Calculated properties

Crystal & Space group & System & Functional & net Bader charge of one zirconium atom located 2.1 Å from the centre of the defect [e] & Mean Bader charge on 2 Zr atoms at 2.2 Å from the defect centre [e] & Mean Bader charge on 3 O atoms at 2.5 Å from the defect centre [e] & net Bader charge of one oxygen atom located 2.7 Å from the centre of the defect [e] & net Bader charge of one zirconium atom located 2.8 Å from the centre of the defect [e] & net Bader charge of one oxygen atom located 2.8 Å from the centre of the defect [e] \\
\hline
monoclinic ZrO2 & P21/c & C on O's site next to interstitial H, charge -1, on the O site with 4 Zr at 2.15 to 2.27 Å & r²SCAN & 2.53 & 2.56 & -1.32 & -1.36 & 2.58 & -1.30 \\